wolframite InTaO4 by r2SCAN meta-GGA → E_f -2.64 eV atom⁻¹